(001)-oriented ferroelectric PbZr0.5Ti0.5O3 film (P4mm) sandwiched between short-circuited cobalt-terminated CoAl(001) electrodes, 16 cation planes thick, ending in (Zr,Ti)O2 below and PbO above, ordered alloy, CsCl-type CoAl strained to fit the film, abrupt single-domain model, polarized away from the top interface by r²SCAN+rVV10 (remark: not checked against measurements) → out-of-plane strain in the film's middle (relative to the bulk at the same in-plane lattice) -0.9 %, mean out-of-plane polar cation-anion offset in the bulk 0.42 Å
a shorted capacitor of wurtzite Zn0.67Mg0.33O (0001) between Al-ended NiAl(001) electrodes, 8 cation planes thick, ordered alloy with zigzag chains of the rarer cation, CsCl-type NiAl strained to fit the film, single domain by r²SCAN+rVV10 (remark: not checked against measurements; an interface reacted) → out-of-plane strain in the film's middle (relative to the bulk at the same in-plane lattice) 0.2 %